Computed values

## orthorhombic CaB₄O₇ (space group Pnma, no. 62)
r2SCAN results
E_form: -2.79 eV per atom
lab value: CaB4O7 (P21/c): formation enthalpy = -2.887 eV/atom (single crystal, 298 K)

## monoclinic BiInF₈ (space group C2/m, no. 12)
HSE06+D3 results
E_form: -2.12 eV per atom

## orthorhombic W₂NiPt₃ (space group Pmmn, no. 59)
r2SCAN results
E_form: -0.26 eV per atom

## triclinic Cu₁₁Au₇Si₂ (space group P1, no. 1)
r2SCAN results
E_form: -0.02 eV per atom

## CuCd3InS5 (space group C2)
r2SCAN results
E_form: -0.71 eV per atom

## BaCu9Al4 (space group Ima2)
r2SCAN results
E_form: -0.21 eV per atom

## trigonal MoSbAsTe₂ (space group P3m1, no. 156)
HSE06+D3 results
E_form: -0.10 eV per atom

## TiOsIrGa (space group F-43m)
r2SCAN results
E_form: -0.73 eV per atom